Calculated properties

Crystal, Space group, Case, Method, Median free path (heat carriers) [nm], Median speed (heat carriers) [km/s], Median lifetime (heat carriers) [ps]
CoZrSbO6, P4_2nm, evaluated at temperature T = 600 K, r²SCAN+U, 12, 3.6, 3.5